SiF2I2(ads) → SiF2I(ads) + I(ads) on NiSi(111) with mixed Ni/Si termination
functional: rev-vdW-DF2
d(Si–I) at the transition state for the bond being cleaved: 2.61 Å
abs(ν_imag) at the TS, rigid slab: 49 cm-1
net Bader charge of the adsorbate at the transition state: -0.16 e
zero-point vibrational energy correction to the forward reaction barrier: -0.03 eV

surface decomposition of SiCl2I* to SiCl2* + I* on the Si termination of TiSi2(111) in the C54 phase
functional: rev-vdW-DF2
d(Si–I) at the transition state for the bond being cleaved: 3.23 Å
abs(ν_imag) at the TS, rigid slab: 32 cm-1
net Bader charge of the adsorbate at the transition state: -0.58 e
zero-point vibrational energy correction to the forward reaction barrier: -0.01 eV